Calculated properties

| crystal | symmetry | method | result |
|---|---|---|---|
| Na3FeSe3 | P21/c, monoclinic | r2SCAN | net magnetization 0.0 μB/atom |
| Cu3NpBr8 | R-3m, rhombohedral | HSE06 | theoretical single-spin-channel band gap 3.06 eV |